Computed values

formula; symmetry; system; experiment; theory; result
3R-CuInO2; -; Pb-for-In substitution (Pb(In)), 1/7 substitution; -; r2SCAN+rVV10; substitution energy 2.51 eV
rock-salt TiN; Fm-3m; (001) surface, 10.4 Å film; TiN (Fm-3m): work function = 4.5 eV (approximate value); GGA-PBE; work function φ 2.92 eV